Computed values

K2NaTlBr4 (space group P2/m) by HSE06 hybrid DFT → computed E$_g$ 4.40 eV
LaCuO3 (space group P21/c) by r2SCAN meta-GGA → ΔE(VB1–VB2) 0.00 eV
PaHIBr (space group R3m) by r²SCAN+rVV10 → abs(C$_Q$) for I 104 MHz, highest NQR transition frequency for I 31.2 MHz, bromine electric field gradient (V$_{zz}$) 1.02 ×10²¹ V/m², EFG asymmetry (Br) 0.00, abs(C$_Q$) for Br 7.62 MHz, highest NQR transition frequency for Br 3.81 MHz
CaIrO4 (space group Pc) by r2SCAN meta-GGA → m$_e$* (DOS) 2.0 m_0, electron effective density of states (Nc) at room temperature 6.9e+19 cm^-3, CB1–CB2 separation within the CBM spin channel 0.39 eV, hole effective mass 6.3 m_0, hole DOS effective mass 7.3 m_0, N$_V$ (300 K) 5e+20 cm^-3
YMg$_4$Pt (space group Pmma) by r2SCAN meta-GGA (remark: metallic, and in good metals electrons carry most of the heat) → Pugh ratio (K/G) 1.83, longitudinal sound velocity v$_L$ 4.56 km/s, transverse sound velocity 2.56 km/s, average sound speed v$_{avg}$ 2.85 km/s, Debye temperature (Θ$_D$) 302 K, minimum lattice contribution to the thermal conductivity 0.68 W m-1 K-1
YIr$_2$Ga$_2$ (space group I4/mmm) by r2SCAN meta-GGA → unscreened Drude plasma energy 4.81 eV, lowest of the three principal unscreened plasma energies 4.13 eV, lowest plasmon energy 14.74 eV, solar absorptance α$_s$ (opaque) 46 %, luminous transmittance of a 10 nm thick film 25 %, spectral width of the hyperbolic regime 0.00 eV
LaPO4 (space group Cmcm) by r2SCAN meta-GGA → lanthanum electric field gradient (V$_{zz}$) 7.89 ×10²¹ V/m², EFG asymmetry (La) 0.38, abs(C$_Q$) for La 39.3 MHz, highest NQR transition frequency for La 8.30 MHz, phosphorus electric field gradient (V$_{zz}$) 0.78 ×10²¹ V/m², EFG asymmetry (P) 0.14
Cs2ThBr2Cl4 (space group C2/m, no. 12) by r²SCAN+rVV10 → hole mass 3° off the c-axis 3.7 m_0, effective mass of holes at 3° to the bc-plane normal 4.0 m_0, b-axis hole mass m$_h$,b 7.1 m_0